crystal  system  functional  remark  result
C at the Σ11 (332)[1-10] symmetric tilt grain boundary in bcc Mo  one solute atom per 0.93 nm²  r2SCAN  only its sign was checked against measurements  Δ(2γ_int) per solute atom in the Rice-Wang model, solute at its most stable site on either fracture surface (negative = embrittling) 0.69 eV; change in work of separation per area, solute in the most favourable surface site on either side of the fracture 0.12 J/m^2
Ti at the Σ5 (310)[001] symmetric tilt grain boundary in fcc Cu  one solute atom per 0.81 nm²  PBEsol  only its sign in r2SCAN was checked against measurements  effect of solute on work of separation, per solute atom, Rice-Wang (positive = cohesion-enhancing, negative = embrittling), without solute rearrangement to other surface sites 1.22 eV